DFT results

crystal, symmetry, system, functional, remark, formation enthalpy [eV]
CuAl, P4/mmm, "neutral missing Cu atom (v(Cu)), Cu-rich environment, 32 atoms per supercell", DFT (PBEsol), -, 0.27
GaP (gallium(III) phosphide), -, "neutral Ga interstitial (Gaᵢ), P-rich environment, 32 atoms per supercell", PET-OMat-S (machine-learned potential), -, 4.13
TaNbMo2Al12, Pmmm, "neutral Al vacancy (site 3 of 6), 32-atom cell, from the pure elements", DFT (r2SCAN), -, 1.20
NiCo₂Si₆, C2/m, "neutral interstitial H atom (Hᵢ), 36-atom host supercell, chemical potentials taken from the elemental phases", DFT (LDA), doubtful: it includes the strain energy of another functional's geometry, 0.49
PdPtW, Imm2, "neutral Pd on the W site (Pd(W)), -1.2% biaxial strain in the (001) plane of the ordered structure, 27-atom supercell, referenced to the pure elements", PET-OMAD-S (machine-learned potential), -, 0.41
SrBr2, Pnma, "neutral Sr interstitial, 24-atom cell, Br-rich", MACE-MPA-0+D3(BJ) (machine-learned potential), -, 8.41
PtTe2, P-3m1, "neutral Te-on-Pt antisite, 27-atom cell, Te-rich", DFT (r2SCAN), doubtful, 0.98
Ru, Fm-3m, "neutral N interstitial, 27-atom cell, from the pure elements", PET-OMAD-S (machine-learned potential), -, 0.55
ordered Mg₀.₂Zn₀.₈O, Cm, "neutral missing Zn atom (v(Zn)) (site 3 of 4), 30-atom host supercell, chemical potentials taken from the elemental phases", SevenNet-l3i5+D3(BJ) (machine-learned potential), -, 5.65
Pd₂Si (palladium silicide), P31m, "neutral Si on the Pd site (Si(Pd)) (4-fold site), Pd-rich environment, 27 atoms per supercell", DFT (LDA), -, 4.92
macedonite (PTO), -, "neutral missing O atom (v(O)) (1-fold site), 30-atom host supercell, chemical potentials taken from the elemental phases", DFT (PBEsol), -, 4.96
B2AsSb, R3m, "neutral As vacancy, 28-atom cell, from the pure elements", DFT (r2SCAN), doubtful: it includes the strain energy of another functional's geometry, 5.54
ordered GaSe₀.₂₅S₀.₇₅, P3m1, "neutral missing Se atom (v(Se)), in-plane strain: -2.4% biaxial, plane: (0001), cell size: 32 atoms, μi = μi(pure element)", DFT (LDA), doubtful: it includes the strain energy of another functional's geometry, 2.26
ordered Bi₂Se₁.₅Te₁.₅, Cm, "neutral Se on the Bi site (Se(Bi)) (site 1 of 4), 30-atom host supercell, chemical potentials taken from the elemental phases", PET-OMat-S+D3(BJ) (machine-learned potential), -, 1.86
SiGe, Cm, "neutral Si vacancy (next to 1 Ge and 3 Si), 36-atom cell, Ge-rich", SevenNet-l3i5 (machine-learned potential), -, 1.72
AlCaAs, P3m1, "neutral missing As atom (v(As)), 27-atom host supercell, chemical potentials taken from the elemental phases", DFT (PBEsol), -, 2.30
Ga4C3, R-3m, "neutral C vacancy (6-fold site), 28-atom cell, Ga-rich", PET-MAD-S 1.6 (machine-learned potential), -, 1.09
W2MoN3, Amm2, "neutral W vacancy (site 2 of 2), 30-atom cell, from the pure elements", DFT (r2SCAN), -, -2.72
NiCo₅Fe₆, Pmmm, "neutral missing Co atom (v(Co)) (site 3 of 3), 24-atom host supercell, chemical potentials taken from the elemental phases", PET-OMat-S (machine-learned potential), -, 1.52
Na₆O₂BrCl, Fm-3m, "neutral missing Na atom (v(Na)), 40-atom host supercell, chemical potentials taken from the elemental phases", SevenNet-0 (machine-learned potential), -, 2.16
PdSr₂O₃, Immm, "neutral Sr interstitial (Srᵢ), 30-atom host supercell, chemical potentials taken from the elemental phases", MACE-MPA-0+D3(BJ) (machine-learned potential), -, 1.33
cubic perovskite strontium hafnate, -, "neutral O interstitial (Oᵢ), 40-atom host supercell, chemical potentials taken from the elemental phases", DFT (PBE), -, 2.08
Al3PAs2, I-4m2, "neutral As-on-Al antisite (next to 4 As), 30-atom cell, from the pure elements", DFT (PBEsol), doubtful: it includes the strain energy of another functional's geometry, 2.30
InGaAl2O6, P1, "neutral F interstitial, 30-atom cell, from the pure elements", SevenNet-l3i5 (machine-learned potential), -, -0.41
MoWVSi₆, Fmm2, "neutral missing Si atom (Va(Si)) (next to 1 Mo, 5 Si, 3 V and 1 W), 27-atom host supercell, chemical potentials taken from the elemental phases", DFT (PBE), -, 2.95
Al₄GaInAs₆, P2, "neutral missing As atom (v(As)) (next to 2 Al, 1 Ga and 1 In), 24-atom host supercell, chemical potentials taken from the elemental phases", DFT (PBEsol), doubtful, 3.06
RbW2O6, Fm-3m, "neutral Rb vacancy, 36-atom cell, from the pure elements", DFT (PBEsol), -, 2.21
Mo₃B₂, P4/mbm, "neutral missing Mo atom (v(Mo)) (12-fold site), Mo-rich environment, 30 atoms per supercell", DFT (PBE), -, 1.38
ordered Mg₀.₃₇₅Zn₀.₆₂₅O, Amm2, "neutral missing O atom (v(O)) (site 5 of 5), 32-atom host supercell, chemical potentials taken from the elemental phases", MACE-MPA-0+D3(BJ) (machine-learned potential), -, 4.84
BiSc₂LaO₆, R3, "neutral missing Sc atom (v(Sc)) (site 2 of 2), 30-atom host supercell, chemical potentials taken from the elemental phases", SevenNet-l3i5+D3(BJ) (machine-learned potential), -, 10.92
cubic perovskite lithium barium hydride, -, "neutral missing Li atom (v(Li)), 40-atom host supercell, chemical potentials taken from the elemental phases", SevenNet-0 (machine-learned potential), -, 1.70
MoWSeTe₃, P3m1, "neutral interstitial F atom (Fᵢ), 24-atom host supercell, chemical potentials taken from the elemental phases", rev-vdW-DF2, -, -0.80